Simulation summary

- LaMoN3 (Pmc21, no. 26), uniaxial strain ∥ [010]: +1.6%, transverse dimensions constant: DFT (PBEsol) (remark: without LO-TO splitting) highest optical phonon frequency at Γ 899 cm⁻¹